Computed values

With RPBE, we obtain for LuCu2 (space group Imma) (remark: not checked against measurements) an electron-phonon coupling strength λ of 0.334, an electron–phonon transport coupling parameter λ_tr for current along a of 0.362, a λ_tr along the b axis of 0.312, a λ_tr,c of 0.338 and a logarithmic mean phonon energy, ω_log of 9.64 meV.
With r2SCAN, we obtain for the 14 O atoms (those within 4 Å of the defect) at an O vacancy holding one H (charge +1; as H on metal; the missing O was bonded to 3 Ga; nearest metals Ga at 1.9 Å, Ga at 2.2 Å, Ga at 2.5 Å, Ga at 3.4 Å and Ga at 3.4 Å) in In-Ga-O in the amorphous phase (In:Ga at. ratio 1:5) (remark: not checked against measurements; a learned potential made the glass; includes a lasting rearrangement of the glass; without the cell's charged background, about 0.2 eV higher per unit of positive charge) a mean O 1s binding energy shift in the initial-state approximation, relative to the same atoms without the defect of 0.28 eV.
With r²SCAN ΔSCF on r²SCAN+rVV10 geometries, we obtain for a surface F atom (bonded to Hf of the adsorbate; accepting an H bond from N; 0.8 Å above the adsorbate-free surface's top heavy atom) beside reacted HfCl4 (turned into Cl4FHf (with F from the slab, on F and Ga)) on GaN(10-10), with one F on each top Ga and one H on each top N (at a coverage of 1.01/nm²) (remark: its lab check passed, but had no case like this; other products may be lower) a F 1s binding energy (referenced to the vacuum level of the adsorbate-free surface, calibrated to one measured line) of 690.44 eV.
Calculations on an ordered monolayer of the phosphonic acid C12H27O3P (R-PO(OH)2 → RPO3H* + ½ H2, R = dodecyl) on pristine NiAl(110) (coverage 4.33 molecules nm⁻², 1 per surface cell) with rev-vdW-DF2 (remark: not checked against measurements) yield a reaction energy per molecule relative to the uncoated surface and gas-phase molecules (negative = favorable) of -3.28 eV, a reaction energy per unit area relative to the uncoated surface and gas-phase molecules (negative = favorable) of -14.2 eV/nm² and a bare-substrate work function of 4.95 eV.